compound  symmetry  system  functional  remark  result
LaSc2Ga2  I4/mmm  -  HSE  -  density of electronic states g(E) within roughly 0.4 eV on either side of the Fermi level 0.615 states/eV per atom
tantalum molybdenum silicide TaMoSi  Ima2  (010) surface, thickness t = 12.0 Å  BEEF-vdW  doubtful: it includes the strain energy of another functional's geometry  surface energy 3.05 J/m^2
Co2Si-type SnPd2  -  substitutional lead impurity at the tin site (Pb_Sn), 1/8 substitution  GGA-PBEsol  -  substitution energy 1.05 eV
Cd6SSe5  Cmmm  neutral Cd vacancy (site 2 of 4), 24-atom cell, from the pure elements  HSE  doubtful: it includes the strain energy of another functional's geometry  formation energy E_f 3.23 eV